Computed values

r2SCAN predicts that Al4NPAs2 (Pm, #6) has a density ρ of 3.391 g/cm³, a mean nearest-neighbour distance of 2.165 Å, an a-axis lattice constant of 6.107 Å, a lattice parameter b of 3.732 Å, a c lattice constant of 6.504 Å and a lattice angle β of the conventional cell of 90.34 degrees.
rev-vdW-DF2 predicts that SiSSe (Cmmm, #65) (at 8 GPa) has an average volume per atom of 20 Å^3/atom.
HSE06 gives MgSc2Zn (P4mm) an electronic DOS in a window of about ±0.2 eV centered on the Fermi energy of 0.611 states/eV per atom and an average electron speed at the Fermi level of 4.650 10⁵ m/s.
r2SCAN predicts that ScAlN2 (P-4m2, #115) (+1% equibiaxial strain in (001)) has a strain-induced change in total energy of 1.345 meV per atom and a direction-averaged in-plane stress σip (positive for tension) of 1.812 GPa.
r2SCAN gives TiTa2Nb3 (P4/mmm, #123) (-1.5% uniaxial deformation along [110]) an average volume per atom of 18 Å^3/atom.
HSE06 gives BaAg5 (P6/mmm, #191) a ΔEf of -0.2 eV per atom.
PBEsol+SOC predicts that Nb3Co2Mg3 (P-62m, #189) has an electronic DOS in a window of about ±0.2 eV centered on the Fermi energy of 0.761 states/eV per atom.
HSE06 predicts that Hf3NbCN2 (I4mm) has a ΔEf of -1.2 eV per atom.
r2SCAN predicts that KTlBa2Br6 (R3, #146) has an electron effective mass m* of 1.24 m_e.
LDA gives Ba2ScLiO4 (P4/mmm, #123) a ΔEf of -3.0 eV per atom.
PBEsol predicts that K2TlVSe4 (I-42m, #121) (+2% uniaxial deformation along [001]) has an average volume per atom of 30 Å^3/atom.
HSE03+SOC predicts that LaInF4 (C2/c, #15) has an electron effective mass m* of 0.62 m_e.
PET-OMAD-S+D3(BJ) (machine-learned potential) gives Ba3CaTe4 (P4/mmm, #123) an average volume per atom of 38 Å^3/atom.
PBEsol gives Ag2Au (I4/mmm, #139) (+3% equibiaxial strain in (001)) an average volume per atom of 17 Å^3/atom.
MACE-MPA-0 (machine-learned potential) gives magnesium peroxide (Pa-3, #205) (-1.5% uniaxial deformation along [001]) (remark: without LO-TO splitting) a highest phonon wavenumber at q = 0 (without LO–TO splitting) of 766 cm^-1.
BLYP predicts that cubic double perovskite strontium aluminum tantalate has a calculated Eg of 3.7 eV.
PBEsol gives LaCuC2 (Cmcm) an average volume per atom of 13 Å^3/atom.
PBEsol gives CaCrMnP2 (I-4m2, #119) (+3% equibiaxial strain in (100)) a c lattice constant of 10.36 Å, a density ρ of 4.550 g/cm³, a mean nearest-neighbour distance of 2.420 Å, a minimum first-shell distance around Ca of 3.031 Å, a maximum distance from Ca to its first-shell neighbors of 3.295 Å and a strain along the (100) plane normal of -2.252 %.
r2SCAN+rVV10 predicts that Cs2MnF2Cl4 (I4/mmm, #139) has a ΔEf of -2.2 eV per atom.
BEEF-vdW gives PdAuIn2 (Fm-3m, #225) a ΔEf of -0.3 eV per atom.
BEEF-vdW predicts that Pd2InCu3 (P4/mmm, #123) (same cell size and shape as Pd2AgCu3) has an electronic DOS in a window of about ±0.2 eV centered on the Fermi energy of 0.325 states/eV per atom.
rVV10 gives Pb3CdSSe3 (Imm2, #44) (-1% equibiaxial strain in (001)) (remark: without LO-TO splitting) a highest phonon wavenumber at q = 0 (without LO–TO splitting) of 203 cm^-1.
r2SCAN predicts that Sc6Sn2C (P-3m1, #164) has a ΔEf of -0.7 eV per atom.
HISS gives Cu2InAlS2Se2 (P1) an average volume per atom of 21 Å^3/atom.